We ran a mean-field microkinetic model on rev-vdW-DF2 (worse than guessing on published processes) on thermally activated (plasma-free) ALD of NbSi2 on NbSi2(10-12) with Si termination, exposures in the order NbCl5, SiCl4, H2 (doses: 10 Pa for 2 s then 100 Pa for 10 s then 100 Pa for 10 s, with 5 s purges) (remark: this model missed its lab check; some by-products' volatility is assumed; saturation is unsure, as dense layers rebuild the surface; etching; that may be false, as this functional puts deposition too far uphill; the amount may depend on the film's assumed reach) and found that its net per-cycle Nb growth at 300 °C is -5.0 atoms/nm², its net per-cycle Si growth at 300 °C is -10 atoms/nm², its net per-cycle Nb growth at 400 °C is -5.0 atoms/nm² and its net per-cycle Si growth at 400 °C is -10 atoms/nm².